First-principles data

K3As (P63/mmc)
functional: DFT-PBEsol
calculated gap between filled and empty levels: 0.134 eV

ordered Ga0.5Al0.5Bi (P-4m2)
functional: DFT (LDA)
calculated gap between filled and empty levels: 0.000 eV

NiPtTi2Si2 (Pmc21)
functional: DFT-r2SCAN
calculated gap between filled and empty levels: 0.000 eV

AlIn2As2Sb (Imm2), Pb atom occupying an In lattice site (Pb_In) (next to 4 As), 1/10 substitution
functional: DFT-PBE
calculated gap between filled and empty levels: 0.000 eV

CuPt-type In0.5Ga0.5As, Si atom occupying a Ga lattice site (Si_Ga), 1/7 substitution
functional: PBE+D3(BJ)
calculated gap between filled and empty levels: 0.000 eV

SnZrS3Se (P3m1), N atom occupying a Se lattice site (N_Se), 1/4 substitution
functional: DFT (LDA)
calculated gap between filled and empty levels: 0.000 eV

ordered In0.5Al0.5N (P3m1), Si atom occupying a N lattice site (Si_N) (site 2 of 6), 1/18 substitution
functional: DFT-PBEsol
remark: doubtful: the moment doesn't fit the electron count, so bands are partly filled on this k-mesh
calculated gap between filled and empty levels: 0.000 eV

Y4ZnP4O (P-43m), Cl substituting for O, 1 in 4
functional: DFT-PBEsol
calculated gap between filled and empty levels: 0.000 eV